DFT results

crystal	symmetry	theory	remark	result
GeBiTe₂Se	#5	HSE06+D3(BJ)	doubtful: it includes the strain energy of another functional's geometry	excess enthalpy over a mechanical mixture of P-31m GeBiTe₃ and P-31m GeBiSe₃ 9.218 meV per atom
Ge2Bi2Te3Se3	Cm	LDA	-	excess enthalpy over a mechanical mixture of P-31m GeBiTe₃ and P-31m GeBiSe₃ 7.023 meV per atom; GH 14.55 GPa; Young's modulus E in the Hill approximation 37.06 GPa; Γ-point frequency of the computational cell's topmost phonon branch 298.3 cm^-1; polycrystalline Poisson's ratio ν (Hill average) 0.274